Computed values

Compound & Space group & Functional & Result \\
\hline
Co2Cu4AgTi & Pmm2 & PBEsol & E$_{form}$ 0.05 eV/atom \\
PbWO4 & I41/amd & PBEsol & hole effective mass m$_h$* harmonically averaged over directions 0.700 mₑ; G$_H$ 17.51 GPa; Young's modulus (Voigt–Reuss–Hill average) 48.49 GPa; c$_{11}$ 113.7 GPa; c$_{12}$ 32.91 GPa \\
As$_4$GeHg$_2$Si & P1 & r2SCAN & unit-cell edge length a 7.175 Å; b-axis length 7.187 Å; c-axis lattice parameter 8.304 Å; mass density 6.603 g/cm^3; mean nearest-neighbor separation 2.433 Å \\
Cd$_3$MgSeTe$_3$ & R3m & GW (G0W0 from r²SCAN) & calculated E$_g$ 1.93 eV \\